Simulation summary

Calculations on B1 aluminium nitride (-1.2% biaxial strain in the (001) plane) with WC yield a strain energy of 3.892 meV/atom and an average in-plane normal stress (+ tensile, − compressive) of -6.489 GPa. Calculations on HgCN2 in P21/c (-1.5% biaxial strain in the (010) plane) with r2SCAN+rVV10 yield a strain energy of 1.575 meV/atom and an average in-plane normal stress (+ tensile, − compressive) of -1.162 GPa. Calculations on Ga3N2As in P3m1 (+2% biaxial strain in the (10-10) plane) with PBEsol (remark: doubtful) yield a strain energy of 6.949 meV/atom. With SevenNet-0 (machine-learned potential), we obtain for BiSbO3 in Pna21 (-1.5% uniaxial strain along [100]) a strain energy of 0.597 meV/atom and a σ_uniaxial (tensile > 0) of -0.681 GPa. With vdW-DF-C09, we obtain for ZnAl2SeTe3 in P1 (-1.5% uniaxial strain along [001]) a strain energy of 1.073 meV/atom and a σ_uniaxial (tensile > 0) of -0.835 GPa. With r2SCAN, we obtain for MgZn3Se3Te in Amm2 (+3% biaxial strain in the (001) plane, other dimensions held) a strain energy of 16.22 meV/atom and an average in-plane normal stress (+ tensile, − compressive) of 3.244 GPa. Calculations on LiZrPtGa in F-43m (+1.5% biaxial strain in the (001) plane) with SCAN+rVV10 yield a strain energy of 3.859 meV/atom and an average in-plane normal stress (+ tensile, − compressive) of 2.769 GPa. Calculations on ZnS (zinc monosulfide) in P3m1 (-1% biaxial strain in the (10-10) plane) with r2SCAN yield a strain energy of 1.744 meV/atom and an average in-plane normal stress (+ tensile, − compressive) of -1.434 GPa. With EAM (force field), we obtain for TaNi in P4/nmm (+1.5% biaxial strain in the (001) plane) a strain energy of 1.567 meV/atom and an average in-plane normal stress (+ tensile, − compressive) of 1.166 GPa. With r2SCAN+rVV10, we obtain for Cd3Hg3Se2Te4 in Cm (+2.4% uniaxial strain along [010], other dimensions held) a strain energy of 3.682 meV/atom and a σ_uniaxial (tensile > 0) of 1.488 GPa. Calculations on GaAs (gallium monoarsenide) (+2.25% shear strain between [001] and [110]) with bond-order (force field) yield a strain energy of 1.719 meV/atom and a shear stress of 1.072 GPa. With rigid-ion Morse (force field), we obtain for ZrGeO4 in I41/a (-1.6% biaxial strain in the (100) plane) a strain energy of 8.025 meV/atom and an average in-plane normal stress (+ tensile, − compressive) of -7.874 GPa.